First-principles data

HSE06+D3(BJ) predicts that a neutral gallium monovacancy (V<sub>Ga</sub>) (site 1 of 4) in ordered GaSe<sub>0.75</sub>S<sub>0.25</sub> (Pmn2<sub>1</sub>, orthorhombic) (32 atoms per supercell) has a calculated largest energy gap near the Fermi level of 1.598 eV and a calculated E<sub>gap</sub> (HOMO-LUMO) of 0.000 eV.

r²SCAN+rVV10 predicts that NaSr2TlCl6 (R3) has a calculated largest energy gap near the Fermi level of 4.667 eV and a calculated E<sub>gap</sub> (HOMO-LUMO) of 4.667 eV.

DFT-HSE06 predicts that a zinc-on-phosphorus substitution (Zn<sub>P</sub>) in a sheet of AgP<sub>2</sub>VS<sub>6</sub> (substitution level 1/4) (remark: not the ground state) has a calculated largest energy gap near the Fermi level of 0.710 eV, a calculated E<sub>gap</sub> (HOMO-LUMO) of 0.710 eV, a net spin magnetic moment per cell of 3 μ_B and a largest atomic spin magnetic moment of 1.837 μ_B.

mBJ gives an iodine-on-selenium substitution (I<sub>Se</sub>) in zinc-blende BeSe (12.5% I substitution) a calculated largest energy gap near the Fermi level of 2.266 eV and a calculated E<sub>gap</sub> (HOMO-LUMO) of 0.000 eV. When undoped BeSe (F-43m) is measured, the band gap is 4.2 eV.

DFT-HSE06 gives a gallium-on-vanadium substitution (Ga<sub>V</sub>) in zircon-type LuVO<sub>4</sub> (I4<sub>1</sub>/amd, tetragonal) (substitution level 1/6) a calculated largest energy gap near the Fermi level of 3.108 eV, a calculated E<sub>gap</sub> (HOMO-LUMO) of 0.000 eV, a net spin magnetic moment per cell of 2 μ_B and a largest atomic spin magnetic moment of 0.410 μ_B. When undoped LuVO4 (I41/amd) is measured, the band gap is 3.8 eV (single crystal).

DFT-HSE06 predicts that a mercury-on-indium substitution (Hg<sub>In</sub>) (site 3 of 3) in In<sub>6</sub>AlPSb<sub>6</sub> (P1, triclinic) (substitution level 1/12) has a calculated largest energy gap near the Fermi level of 0.504 eV and a calculated E<sub>gap</sub> (HOMO-LUMO) of 0.000 eV.

DFT-HSE06 gives a lithium-on-sodium substitution (Li<sub>Na</sub>) (site 1 of 2) in Na<sub>2</sub>MnSiO<sub>4</sub> (Pc, monoclinic) (substitution level 1/8) a calculated largest energy gap near the Fermi level of 3.630 eV, a calculated E<sub>gap</sub> (HOMO-LUMO) of 3.630 eV, a net spin magnetic moment per cell of 20 μ_B and a largest atomic spin magnetic moment of 4.521 μ_B.

r²SCAN+rVV10 predicts that a bismuth-on-indium substitution (Bi<sub>In</sub>) in In<sub>2</sub>Si<sub>2</sub>O<sub>7</sub> (Fd-3m, cubic) (substitution level 1/8) has a calculated largest energy gap near the Fermi level of 2.562 eV and a calculated E<sub>gap</sub> (HOMO-LUMO) of 2.562 eV.

DFT-HSE06 gives a neutral arsenic-on-aluminum antisite defect (As<sub>Al</sub>) (next to 2 As and 2 P) in InAl<sub>3</sub>P<sub>2</sub>As<sub>2</sub> (P-4m2, tetragonal) (32 atoms per supercell) a calculated largest energy gap near the Fermi level of 0.235 eV and a calculated E<sub>gap</sub> (HOMO-LUMO) of 0.130 eV.

B3LYP gives a neutral O vacancy (site 1 of 3) in BaRuCoO5 (C2/c) (32-atom cell) (remark: doubtful) a calculated largest energy gap near the Fermi level of 1.464 eV, a calculated E<sub>gap</sub> (HOMO-LUMO) of 1.464 eV, a net spin magnetic moment per cell of 4 μ_B and a largest atomic spin magnetic moment of 2.865 μ_B.

r²SCAN+D3(BJ)-ATM gives CsAlCl<sub>4</sub> (Pnma, orthorhombic) a calculated largest energy gap near the Fermi level of 6.295 eV and a calculated E<sub>gap</sub> (HOMO-LUMO) of 6.295 eV.

M11 predicts that Sr<sub>2</sub>ScSbO<sub>6</sub> (C2/m, monoclinic) has a calculated largest energy gap near the Fermi level of 11.52 eV and a calculated E<sub>gap</sub> (HOMO-LUMO) of 11.52 eV.